Simulation summary

Compound & Space group & Theory & Remark & Result \\
\hline
Ba2PdCuSb2 & P-6m2 & DFT-HSE06 & - & electronic DOS in a window of about ±0.2 eV centered on the Fermi energy 0.217 states/eV per atom; G_Hill 25.43 GPa; E_VRH 65.22 GPa; elastic stiffness c11 95.58 GPa; elastic stiffness c12 51.45 GPa; elastic stiffness c13 23.63 GPa \\
lithium sodium molybdenum oxide (LiNaMoO4) & No. 82 & DFT (LDA) & without LO-TO splitting & highest Γ-point phonon frequency 909 cm-1 \\
potassium tin phosphide (KSnP) & No. 160 & DFT-PBEsol & - & me* 0.31 mₑ \\
Mg4As2O & I4/mmm & DFT-r2SCAN & doubtful & hole conductivity effective mass (directional harmonic mean) 0.385 mₑ \\
CaAg2GeS4 & No. 23 & GW (G0W0@HSE06) & - & computed VBM–CBM gap 1.50 eV \\
rubidium cadmium phosphide (RbCdP) & No. 187 & PET-OMAD-S (machine-learned potential) & without LO-TO splitting & highest Γ-point phonon frequency 269 cm-1 \\
CaGa2Sb2O7 & No. 155 & DFT-HSE06 & - & computed direct band gap 4.525 eV \\
CsRbHOI & Cm & DFT-r2SCAN & - & average volume per atom 33.0 Å3/atom \\